* GeBrCl (Pnma, No. 62): r²SCAN+rVV10 mass density 3.84 g cm⁻³, formation energy ΔE$_{cp}$ relative to the most competing phases 34 meV/atom, E$_{coh}$ 3.01 eV per atom
* CsCrBr$_3$ (caesium chromium tribromide) (C2/c, No. 15): HSE06 computed minimum direct energy gap 2.86 eV